- Sn₃As₂ [Pn3̄m, #224]: WC (remark: doubtful: the k-mesh, or the interpolation on it, may be too coarse) D(E) averaged from about 0.2 eV below to about 0.2 eV above E_F 0.269 states/eV per atom
- MnFe₂CoGe₂ [P3m1, #156]: DFT (PBEsol) D(E) averaged from about 0.2 eV below to about 0.2 eV above E_F 0.627 states/eV per atom, near-E_F spin polarization 70.27 %, maximum local spin moment 2.764 μB
- CuFeSeTe [R3m, #160]: DFT (PBE) D(E) averaged from about 0.2 eV below to about 0.2 eV above E_F 0.663 states/eV per atom, average electron speed at the Fermi level 3.562 10⁵ m/s, near-E_F spin polarization -27.04 %, maximum local spin moment 2.692 μB
- Li₂Fe₂PAs [P4mm, #99], -2.25% strain along [001], no Poisson relaxation: DFT (PBEsol) D(E) averaged from about 0.2 eV below to about 0.2 eV above E_F 0.564 states/eV per atom
- CoFe₃B₄ [Pm, #6], under biaxial strain of -3.6% in the (010) plane: DFT (PBEsol) D(E) averaged from about 0.2 eV below to about 0.2 eV above E_F 0.778 states/eV per atom, near-E_F spin polarization -74.16 %, maximum local spin moment 0.991 μB
- Mn3RhN [Pm-3m], at 3 GPa: DFT (PBE) D(E) averaged from about 0.2 eV below to about 0.2 eV above E_F 1.359 states/eV per atom
- FePtPdNi [Pmmm, #47], ε_biax = -4.5% in the (010) plane, all other strains zero: DFT (PBE) D(E) averaged from about 0.2 eV below to about 0.2 eV above E_F 0.822 states/eV per atom, average electron speed at the Fermi level 3.373 10⁵ m/s, near-E_F spin polarization -49.68 %, maximum local spin moment 2.997 μB
- NaPb₃ [P4/mmm, #123], ε_biax = -2.25% in the (110) plane, all other strains zero: WC (remark: doubtful) D(E) averaged from about 0.2 eV below to about 0.2 eV above E_F 0.499 states/eV per atom, average electron speed at the Fermi level 5.631 10⁵ m/s
- AlCoTeSe [P3m1]: DFT (LDA) D(E) averaged from about 0.2 eV below to about 0.2 eV above E_F 0.631 states/eV per atom, average electron speed at the Fermi level 4.528 10⁵ m/s
- D023 HfAl₃: LDA (VWN) D(E) averaged from about 0.2 eV below to about 0.2 eV above E_F 0.289 states/eV per atom
- CdSiAs₂ [P3m1, #156]: rev-vdW-DF2 D(E) averaged from about 0.2 eV below to about 0.2 eV above E_F 0.355 states/eV per atom, average electron speed at the Fermi level 4.149 10⁵ m/s
- NiSc [Pm3̄m, #221], under biaxial strain of +3% in the (001) plane: DFT (PBEsol) (remark: doubtful: the k-mesh, or the interpolation on it, may be too coarse) D(E) averaged from about 0.2 eV below to about 0.2 eV above E_F 0.686 states/eV per atom
- ZrNb₂ [Fd3̄m, #227], in the ZrV₂ lattice: DFT (PBEsol) D(E) averaged from about 0.2 eV below to about 0.2 eV above E_F 1.244 states/eV per atom
- HfZr₂Nb₂N₅ [I4mm, #107], under an applied pressure of 5 GPa: DFT (PBE) D(E) averaged from about 0.2 eV below to about 0.2 eV above E_F 0.339 states/eV per atom
- ZrN [P6₃/mmc, #194], -3% strain applied along the [11̄00] axis: DFT (r2SCAN) D(E) averaged from about 0.2 eV below to about 0.2 eV above E_F 0.271 states/eV per atom, strain-induced change in total energy 15.87 meV atom⁻¹, uniaxial tensile stress (negative in compression) -13.87 GPa
- FeSb₂ [I4/mcm, #140], +1% strain applied along the [001] axis: optB86b-vdW D(E) averaged from about 0.2 eV below to about 0.2 eV above E_F 0.858 states/eV per atom, maximum local spin moment 1.333 μB
- Ti2PdNiSi4 [Pm]: DFT (PBE) (remark: doubtful) D(E) averaged from about 0.2 eV below to about 0.2 eV above E_F 0.327 states/eV per atom
- CoPd₂Ni₃ [C2, #5], -1% strain applied along the [001] axis: DFT (PBEsol) D(E) averaged from about 0.2 eV below to about 0.2 eV above E_F 1.406 states/eV per atom, near-E_F spin polarization -77.90 %, maximum local spin moment 1.916 μB, strain-induced change in total energy 0.693 meV atom⁻¹, uniaxial tensile stress (negative in compression) -1.784 GPa
- Ca2ZnBi2 [Ibam]: RPBE D(E) averaged from about 0.2 eV below to about 0.2 eV above E_F 0.098 states/eV per atom
- HfTa₄C₅ [C2/m, #12], sheared by +1.5% between the [010] and [001] axes: optB88-vdW D(E) averaged from about 0.2 eV below to about 0.2 eV above E_F 0.276 states/eV per atom
- HfWSbP [Imm2, #44], under biaxial strain of -1.2% in the (001) plane: DFT (PBEsol) D(E) averaged from about 0.2 eV below to about 0.2 eV above E_F 0.162 states/eV per atom
- FePtNi₂ [Pmmm, #47], under biaxial strain of -0.8% in the (001) plane: WC D(E) averaged from about 0.2 eV below to about 0.2 eV above E_F 1.026 states/eV per atom, average electron speed at the Fermi level 2.784 10⁵ m/s, near-E_F spin polarization -51.06 %, maximum local spin moment 2.777 μB
- TaWSSe₃ [P3m1, #156], under biaxial strain of +1.5% in the (0001) plane: PBE+D3(BJ) D(E) averaged from about 0.2 eV below to about 0.2 eV above E_F 0.446 states/eV per atom, strain-induced change in total energy 6.414 meV atom⁻¹, mean in-plane normal stress in the tension-positive convention 3.387 GPa
- B20 MnSi [P2₁3, #198]: revTPSS D(E) averaged from about 0.2 eV below to about 0.2 eV above E_F 0.517 states/eV per atom, near-E_F spin polarization -72.78 %, maximum local spin moment 1.059 μB; vs observed: ordered moment = 0.4 μB (B20, for Mn, approximate, low-temperature helical phase)